DFT results

gas-phase reaction Ir(MeCp)(chd) + NH3 → Ir(NH2)(chd) + MeCpH, chd: 1,3-cyclohexadiene / PBE0-D3(BJ) / magnitude of the transition state's imaginary frequency: 892 cm-1 / N-H distance in the transition state (breaking bond): 1.470 Å / Ir-C distance in the transition state (breaking bond): 3.022 Å / C-H distance in the transition state (forming bond): 1.255 Å / Ir-N distance in the transition state (forming bond): 2.053 Å
5-layer stack of WS2 in AbA BcB CbC BcB CbC stacking, sites lettered from the bottom, anions in capitals / optB86b-vdW (remark: not checked against measurements) / spacing between the facing atomic planes of layers 1 and 2 (from the bottom): 3.066 Å / spacing between the facing atomic planes of layers 2 and 3 (from the bottom): 3.074 Å / spacing between the facing atomic planes of layers 3 and 4 (from the bottom): 3.075 Å / spacing between the facing atomic planes of layers 4 and 5 (from the bottom): 3.076 Å
ZnMe2 adsorbed on bare RuAl(110), coverage 1.00 per nm², intact / r2SCAN+rVV10 (remark: at best metastable, as a reacted form is lower in r2SCAN+rVV10) / net Bader charge on the adsorbate: -0.10 e / work function change on adsorption: -0.43 eV
InAl7N8 (Cm), Na on Al's site, an ordered alloy, on the 2a site with 4 N neighbours at a mean 1.91 Å, with the pure elements as reservoirs / r2SCAN with HSE06 band edges (remark: not converged with the cell's size; not checked against measurements) / formation energy with Fermi level in mid gap: 5.64 eV / most stable charge with Fermi level in mid gap: -2 e